crystal & space group & case & theory & remark & result \\
\hline
reaction HF + SiH(OH)(GeH3)(SiH3) → SiF(OH)(GeH3)(SiH3) + H2 in aqueous solution & - & pure water as a continuum only, non-dissociated solutes at 1 mol/L & r2SCAN-D4/SMD//B3LYP-D4 & checked against only a few measurements; the continuum hydrates HF too weakly & reaction Gibbs energy ΔrG at 25 °C -113.9 kJ mol⁻¹ \\
clean (111) surface of iridium & - & surface Ir atom (bonded to 9 Ir, and to O of the adsorbate; 0.1 Å above the adsorbate-free surface's top heavy atom) beside intact adsorbed EtOH, adsorbate coverage of 0.98 per nm² & r2SCAN ΔSCF on r2SCAN+rVV10 geometries & - & EB(Ir 4f7/2) (EF = 0, calibrated to one experimental line) 60.64 eV; ΔEB(Ir 4f7/2) relative to the substrate line -0.17 eV; initial-state contribution to the substrate-referenced iridium 4f7/2 binding-energy shift -0.19 eV; screening component of the substrate-referenced iridium 4f7/2 binding-energy shift 0.02 eV \\
AlN(10-10) (initially clean) + 3.2 HF(ads) per nm² & - & removal of one surface atom as AlF3(g), surface unit cell of 0.93 nm² & rev-vdW-DF2//r2SCAN+rVV10 & not checked against measurements; an upper bound & E_rem, lowest value among the sites found, any ligands sourced from the surface 6.96 eV \\
monoclinic HfO2 & P21/c & Na on Hf's site, charge -2, spin 1/2, about C1 symmetry, nucleus: O with 2 Hf at 2.04 to 2.10 Å, 1 O at 2.15 Å and 1 Na at 2.36 Å, with the most spin & HSE06 hybrid DFT & this charge is never the stable one & isotropic ¹⁷O HFCC -38.6 MHz; b(¹⁷O) in A∥ = a + 2b -110 MHz; CQ(¹⁷O) -12.0 MHz; ηQ 0.23; Voronoi spin population of the atom 0.700 electrons; PAW-sphere s spin population of the atom 0.010 electrons \\
am-Ga2O3 & - & Ga atom (bonded to 5 O at 1.81 to 2.28 Å), undefected host, quenched structure no. 3 & r2SCAN with semicore states & such values missed their lab check; a learned potential made the glass & ⁷¹Ga C_Q -29.6 MHz \\
bixbyite-type In2O3(111) prehydroxylated with 3.4 OH/nm² in bridge sites, after uptake of 1.1 HF/nm² & - & surface unit cell of 1.78 nm² & r2SCAN+rVV10 & a rebuilt layer, which a real surface needn't reach & avg. Bader partial charge, added F on 1 In -0.79 e; mean F-In bond distance for added F coordinated to 1 In 2.060 angstrom \\
amorphous Ga-Zn mixed oxide with a molar Ga-to-Zn ratio of 2:1 & - & Ga atom (neighbours O at 1.84, 1.86, 1.96 and 1.99 Å; nearest metal Zn at 2.58 Å; 1.98 Å from the defect) at an O vacancy (charge +1; the missing O was bonded to 1 Ga and 2 Zn; nearest metals Zn at 1.5 Å, Ga at 2.0 Å, Zn at 2.8 Å, Ga at 3.0 Å and Zn at 3.1 Å) & r2SCAN meta-GGA & a learned potential made the glass; this form is never the stable one in HSE06 & integrated s spin density within the atom's PAW sphere 0.035 electrons; on-site p spin magnetisation within the PAW radius 0.064 electrons; local d spin magnetization in the PAW sphere 0.018 electrons \\
surface reaction Al(acac)I(ads) → Al(acac)(ads) + I(ads) on RhAl(110) (Al/Rh-terminated) & - & acac: acetylacetonate & harmonic transition-state theory on r2SCAN+rVV10//rev-vdW-DF2 & the same calculation in rev-vdW-DF2 missed its lab check on barriers; a pose with a barely broken bond is lower; an earlier saddle may be higher & log10(k1/s⁻¹), forward step, T = 200 °C 13.0; log10(k1/s⁻¹), forward step, T = 300 °C 13.1; log10(k1/s⁻¹), forward step, T = 400 °C 13.0 \\
the gas-phase reaction cyclo[C(CH2CH3)CH2CH2CH2CH2CH] → cyclo[C(CH2CH3)CH2CH2CH2CHCH] + H & - & - & r2SCAN+rVV10//PBE0-D3(BJ) & not checked against measurements & enthalpy of reaction at 298 K 320.0 kJ mol⁻¹ \\
gaseous PHBr & - & name: bromohydridophosphorus & binary-encounter-Bethe (BEB) theory on Hartree-Fock orbitals with an ωB97M-V threshold & not checked against measurements & total electron ionization cross section at 10 eV 0.124 Å²; total electron ionization cross section at 12 eV 0.561 Å²; total electron ionization cross section at 15 eV 1.85 Å²; total electron ionization cross section at 20 eV 3.94 Å²; total electron ionization cross section at 30 eV 6.40 Å²; total electron ionization cross section at 50 eV 7.97 Å² \\
rubidium–rhodium neutral-atom pair in isolation & - & collision: head-on, energy: CM frame, electronic state: lowest found & scalar-relativistic LDA & not checked against measurements & minimum approach distance at an energy of 1000 eV 0.658 angstrom; minimum approach distance at an energy of 3000 eV 0.4684 angstrom \\
splitting of Si(CH3)2(OH)–OSiH3 (a cluster mimicking low-k organosilica) at the Si–O bond by HF under aqueous conditions & - & extra explicit waters: 3, etchant: 1 M, mechanism: associative & ωB97M-V/SMD//B3LYP-D4 & this method missed its lab check; the change with temperature is unreliable & free energy of activation ΔG_act (80 °C, max. rise from reactants or any prior minimum) 92.6 kJ mol⁻¹; log10 of the Eyring rate constant per bond (s⁻¹) at 80 °C and 1 M etchant -0.8 \\